Cu₂MoO₄ (Fddd)
functional: r²SCAN
computed smallest direct band-gap energy E_g,dir: 1.61 eV